PBE+D3(BJ) gives S incorporated on the P sublattice in ordered AlP0.5As0.5 (R3m, No. 160) (1 in 7) (remark: doubtful: it includes the strain energy of another functional's geometry) a ΔE_sub of 0.26 eV.
HSE06 hybrid DFT predicts that a neutral Pb-on-Ca antisite in CaPbTe2 (P4/mmm) (32-atom cell) has a calculated energy gap between occupied and unoccupied states of 1.587 eV.
r2SCAN meta-GGA gives a LaSO(110) slab (Cmce, No. 64) (8.0 Å film) a nearest-neighbor distance averaged over all atoms of 2.197 Å, a film thickness (nucleus to nucleus) of 7.217 Å and a minimum interatomic distance of 2.088 Å.
DFT (PBEsol) predicts that an O1-lithium titanium disulfide(10-10) slab (8.8 Å film) has a specific surface energy of 0.69 J m⁻².
rSCAN predicts that a 2D slab of germanium carbide (P-6m2, No. 187) (3 layers) has an electron affinity (EA) of 3.43 eV.
SevenNet-0+D3(BJ) (machine-learned potential) gives a magnesium metasilicate(001) slab (C2/m, No. 12) (22.2 Å film) a specific surface energy of 1.76 J m⁻².
r2SCAN meta-GGA gives GeBi2Sb2Te7 (P3m1, No. 156) (remark: doubtful: it includes the strain energy of another functional's geometry) an E_form of -0.16 eV/atom.
PBE+D3(BJ) predicts that a 2D slab of Pb3SnI8 (P2/m, No. 10) (1 layer) has a cleaving energy of 0.19 J m⁻².
DFT (PBEsol) predicts that a neutral missing Al atom in rhombohedral perovskite LAO (40-atom cell) has an average nearest-neighbor outward relaxation at the defect site of 0.090 Å and a maximum host-atom displacement Δr_max of 0.130 Å.
PW91 predicts that a BiPd(10-10) slab (P63/mmc, No. 194) (11.1 Å film) (remark: doubtful) has an electronic density of states near the Fermi level (within about 0.2 eV) of 0.652 states/eV per atom.
PET-OMAD-S (machine-learned potential) predicts that Ti8V2C3N3 (P3m1) has a bulk modulus B_0 of 190 GPa.
optB88-vdW gives a neutral Sb-on-In antisite in InBNSb (R3m) (28-atom cell, from the pure elements) (remark: doubtful: it includes the strain energy of another functional's geometry) a formation enthalpy of 2.28 eV.
AM05 gives a TaPbSe2(11-20) slab (P-6m2, No. 187) (6.8 Å film) a WF of 4.12 eV.
DFT (PBE) gives vanadium incorporated on the Cr sublattice in CrMnSb2 (P-3m1, No. 164) (25% V) a unit-cell parameter a of 4.049 Å, a c of 5.750 Å, a mean distance between the dopant and its 8 nearest neighbours of 2.778 Å and a change in cell volume per atom of 0.663 %.
DFT (PBEsol) predicts that the (001) surface of Ag2In5 (C2/m) (14.2 Å film) has a calculated E_gap of 0.00 eV.
DFT-LDA gives a HfSe(11-20) slab (P-6m2, No. 187) (3.5 Å film) a WF of 4.42 eV.